First-principles data

* the aqueous equilibrium [SnCl3(OH)(H2O)2] ⇌ [SnCl3(OH)2(H2O)]⁻ + H⁺: PBE0-D3(BJ)/SMD//B3LYP-D4 with 12 explicit outer waters (remark: the same calculation in ωB97M-V/SMD missed its lab check; the method's mean absolute error on like measurements is 2.2 log units) pKa at 25 °C 4.6
* deprotonation of [MoO2(C4H5O6)(OH)(H2O)] to [MoO2(C4H4O6)(OH)(H2O)]⁻ and H⁺ in aqueous solution, ligand, in any protonation state: L-tartrate: r2SCAN-D4/SMD//B3LYP-D4 with 12 explicit outer waters (remark: the same calculation in ωB97M-V/SMD missed its lab check; the method's mean absolute error on like measurements is 2.6 log units) pKa at 25 °C 2.7
* dissociation of aqueous [Ge(H2O)4]²⁺ into [Ge(OH)(H2O)3]⁺ and H⁺: r2SCAN-D4/SMD//B3LYP-D4 with no outer waters and a literature proton hydration energy (remark: the same calculation in ωB97M-V/SMD missed its lab check; the method's mean absolute error on like measurements is 4.0 log units) pKa at 25 °C -8.7
* dissociation of aqueous [Cd(C3H4N2)(H2O)5]²⁺ into [Cd(C3H4N2)(OH)(H2O)4]⁺ and H⁺, ligand, in any protonation state: imidazole: ωB97M-V/SMD//B3LYP-D4 with 12 explicit outer waters (remark: this method missed its lab check; the method's mean absolute error on like measurements is 1.6 log units) pKa at 25 °C 9.2, standard Gibbs energy of reaction at 25 °C 52.2 kJ/mol